Within r²SCAN ΔSCF on r²SCAN+rVV10 geometries, a C atom (bonded to 3 H and C; C-C 1.49 Å) of intact adsorbed acetylacetone (enol) on fluorinated anatase TiO<sub>2</sub>(101) surface holding 5.2 bridging and 5.2 terminal F per nm² (coverage = 0.86/nm2) (remark: not checked against measurements; a bond of the surface opens) is found to have a C 1s XPS chemical shift vs. C bonded to 3 H and one C (1.50 Å bond to its heavy neighbor) in gaseous acetylacetone of 0.68 eV, an initial-state part of the C 1s shift (relative to C bonded to 3 H and C in gaseous Hacac, 1.50 Å from its heavy neighbour) of 1.88 eV and a final-state (screening) part of the C 1s shift (relative to C bonded to 3 H and C in gaseous Hacac, 1.50 Å from its heavy neighbour) of -1.20 eV.
An N atom (bonded to 2 C and Si) of intact adsorbed SiH2(NEt2)2 on (2×2)-O/Ru(0001) (0.25 ML, hcp hollow) (coverage = 0.57/nm2) was studied in PBEsol ΔSCF on r²SCAN+rVV10 geometries (remark: its lab check passed, but had no case like this; partly dissociated, with a bond stretched by over 18%; at best metastable, as a reacted form is lower; a bond of the surface opens), where its N 1s core-level binding energy relative to E<sub>F</sub> (calibrated against one experimental peak) equals 398.23 eV.
Within PBEsol ΔSCF on r²SCAN geometries, an O atom (bonded to 1 Si at 1.71 Å and 2 Al at 2.00 Å; bonded to the added Si; 3.8 Å into the amorphous Al2O3 from the electrode's outer plane) at Si on Al's site (2.2 Å into the amorphous Al2O3 from the electrode's outer plane) in a stack of amorphous Al<sub>2</sub>O<sub>3</sub> capacitor with TiN(001) electrodes and 5.2 excess O atoms per nm² (remark: atoms' shifts narrowly missed their lab check; one small model of the interface; the stack has a lower, rebuilt form) is found to have an O 1s core-level shift (CLS) referenced to the same atom in the defect-free cell of 0.61 eV, an O 1s ΔBE, initial-state part (with defect minus without, same atom) of 0.60 eV and a screening part of the defect-induced O 1s core-level shift (same atom, with vs. without the defect) of 0.01 eV.
Within r²SCAN + harmonic transition-state theory, one nitrogen atom introduced into the amorphous Ru<sub>50</sub>Ta<sub>50</sub> structure (without quantum tunnelling, averaged across cells) (remark: not checked against measurements; a most stable site has a host atom moved to another place, and a lower one may have been missed; for H in metallic glasses such barriers are mostly above the measured ones; a learned potential made the glass; may be off by several orders of magnitude) is found to have a log₁₀(D/m² s⁻¹) at 25 °C of -37.3.
a single H atom on a freestanding 1H-MoS<sub>2</sub> monolayer with one S vacancy in the top surface was studied in HSE06-D3(BJ) on r²SCAN+rVV10 geometries (remark: barely checked against measurements), where its binding energy E<sub>b</sub> at the lowest-energy site (with respect to the isolated atom, positive for binding) equals 2.78 eV, its deepest-site energy referenced to half the gas-phase H<sub>2</sub> energy, negative if favorable equals -0.52 eV and its relative stability vs an adatom on the pristine sheet at the deepest site (negative = more stable) equals -2.01 eV.
a single molybdenum adatom at an A-type step, with its square microfacet, on Pt(111) was studied in DFT-PBEsol (remark: the same calculation in r2SCAN+rVV10 missed its lab check on barriers; the adatom is metastable, as it's lower once it enters or rearranges the surface; it may sink or react before it hops; a lower route may have been missed; functionals disagree on its spin), where its interlayer diffusion barrier by the exchange (push-out) mechanism, from the upper step edge equals 0.143 eV.
Within RPBE on r²SCAN geometries, solute Os atoms in Ru-Al compound Ru<sub>2</sub>Al<sub>3</sub> (I4/mmm) (chemical potentials bounded by the elemental phases or spontaneous vacancy formation, competing compounds not considered) (remark: the same calculation in r2SCAN missed its lab check; this route is in doubt) is found to have an activation energy for Ru-vacancy-mediated diffusion at equilibrium under Ru-rich conditions, referenced to the most stable site of 5.15 eV, an equilibrium activation energy Q for diffusion via Al vacancies in the Ru-rich limit, measured from its lowest-energy site of 2.94 eV, an equilibrium activation energy Q for diffusion via Ru vacancies in the Al-rich limit, measured from its lowest-energy site of 3.47 eV and an activation energy for Al-vacancy-mediated diffusion at equilibrium under Al-rich conditions, referenced to the most stable site of 6.87 eV.
Within transition-state theory on RPBE with r²SCAN+rVV10's prefactor, an isolated W adatom on 2 ML of pseudomorphic W on Ta(110) (remark: not checked against measurements; the added element's arrangement is assumed) is found to have an adatom hop rate per path along the easy diffusion direction at 25 °C of 4e-05 s⁻¹, an adatom hop rate per path along the easy diffusion direction at 100 °C of 0.087 s⁻¹, an adatom hop rate per path along the easy diffusion direction at 250 °C of 540 s⁻¹ and an adatom hop rate per path along the easy diffusion direction at 400 °C of 69000 s⁻¹.
a wurtzite-phase AlN(0001) film with top and bottom TiC(110) electrodes shorted together (8 cation planes across the film, misfit taken up by straining the rock-salt TiC, single-domain configuration) was studied in spin-polarized r²SCAN+rVV10 on geometries relaxed without spin (remark: the same calculation in HSE06 missed its lab check; an electrode reconstructed; an interface reacted), where its electron Schottky barrier height with polarization pointing away from the interface equals 2.65 eV, its electron barrier height for polarization directed toward the interface equals 2.28 eV, its hole barrier height for polarization directed away from the interface equals 2.27 eV and its hole barrier height for polarization directed toward the interface equals 2.64 eV.
tin cluster containing 4 atoms, supported on silver(111) (most favorable stacked or standing-up configuration) was studied in r²SCAN+rVV10, where its minimum intra-cluster Sn-Sn bond length equals 2.91 Å, its nearest-neighbor distance to a surface Ag atom equals 2.76 Å, its Bader net charge on the supported cluster (positive = electron-deficient) equals 0.44 e, its net spin magnetization of the cluster by Hirshfeld partitioning equals 0.0 Bohr magnetons and its adhesion energy relative to the free cluster frozen in its supported geometry (positive = bound) equals 5.72 eV.
Within r²SCAN on r²SCAN+rVV10 geometries, a surface Ru atom (bonded to 6 Al and 4 Ru, and to 2 C of the adsorbate; 0.2 Å above the adsorbate-free surface's top heavy atom; one of 2 alike) beside intact adsorbed RuCp2 on bare RuAl (110) substrate (coverage = 1.00/nm2) (remark: partly dissociated, with a bond stretched by over 18%; at best metastable, as a reacted form is lower) is found to have an atoms-in-molecules (AIM) charge on Ru in the ground state of -1.20 e and a Ru Bader charge (core-hole state, incl. hole charge) of -1.15 e.
Substitutional manganese on the carbon site in hexagonal C2 Si1 Ti3 (P6₃/mmc, #194) was studied in PBEsol on r²SCAN geometries (remark: not checked against measurements), where its solution energy of Mn relative to bulk Mn and diamond equals 5.10 eV.
Within DFT-r2SCAN, the Mg–Li complex (Mg<sub>Zn</sub>–Li<sub>i</sub>) in wurtzite ZnO (charge +1, Cs symmetry, local vibrational mode: the 5th highest of 5, in a phonon gap) is found to have a KE(defect Mg)/KE(mode) of 0.36, a fractional contribution to the kinetic energy of the mode from one oxygen atom located 1.92 Å from the defect lithium of 0.17, a squared amplitude of the normalized mass-weighted eigenvector on a Zn atom close to the defect of 0.04, a mode KE fraction on one Zn (2.40 Å from defect Li) of 0.04, a KE(defect Li)/KE(mode) of 0.03 and a kinetic energy fraction of the mode localized on the larger contributor of the 2 Zn neighbors at 2.47 Å from the defect Li of 0.03.
The etch step (*Ge)GeF3 → *GeF + GeF2(g) (GeF2 leaving; once the site has reacted with 2 F2) on 2×1-reconstructed Si<sub>0.5</sub>Ge<sub>0.5</sub>(100) surface, one F per dimer atom (1.22 nm² surface cell) was studied in transition-state theory on r²SCAN+rVV10 (remark: this method missed its lab check on barriers; one random arrangement of the alloy; other bonds change too; the products lie above the transition state), where its decimal logarithm of the rate constant for surmounting the barrier (s⁻¹) at T = 25 °C equals -7.1, its decimal logarithm of the rate constant for surmounting the barrier (s⁻¹) at T = 250 °C equals 1.7 and its decimal logarithm of the rate constant for surmounting the barrier (s⁻¹) at T = 600 °C equals 6.5.
a bilayer of GaSe-type Ga2SSe (Se-Ga-Ga-S from the bottom) on GaSe-type Ga2SSe (S-Ga-Ga-Se from the bottom) in AbbA AccA stacking (stacking sequence read from the bottom up, capital letters denote anions) was studied in rev-vdW-DF2 (remark: not checked against measurements; sensitive to the choice of valence shells), where its relative energy with respect to AbbA BaaB stacking equals 61.20 meV per unit cell and its van der Waals gap (distance between facing atomic planes) equals 3.843 Å.
TS2 for Hf–O cleavage in HfF<sub>3</sub>-OHf(OH)<sub>3</sub> (HfO<sub>2</sub> cluster model) by F⁻ in water (3 further explicit waters, etchant at 1 mol/L, a path on which the metal first binds the new group; at this point: Hf-O breaks) was studied in ωB97M-V/SMD//B3LYP-D4, where its WBI of the Hf–O bond to the leaving group equals 0.06, its q<sub>IAO</sub>(central Hf) equals 1.95 e and its IAO charge on the leaving O equals -0.90 e.